Calculated properties

Task: estimate the HSE06 result for silicon substituting for oxygen in Cu₂O (Pn3̄m).
Answer: nearest-neighbor Si-Cu distance (charge state +1) 2.18 Å, Δr(Si) from the lattice site, q = +1 1.10 Å, nearest-neighbor Si-O distance (charge state 0) 1.58 Å, Δr(Si) from the lattice site, q = 0 0.50 Å, nearest-neighbor Si-Cu distance (charge state -1) 2.19 Å and Δr(Si) from the lattice site, q = -1 0.50 Å